Calculated properties

Crystal, Space group, Case, Method, Remark, Average Fermi velocity [×10⁵ m/s]
LuNiB4, Pbam, "r2SCAN structure, axes c < a < b", PBEsol, -, 3.84
rock salt YSe, -, r2SCAN structure, LAK, the lattice has imaginary phonons at 295 K in one or more functionals, 9.17
YNi2Ge2, I4/mmm, r2SCAN structure, LAK, -, 5.44
ZrNiGa, P-62m, r2SCAN structure, HSE06, -, 5.34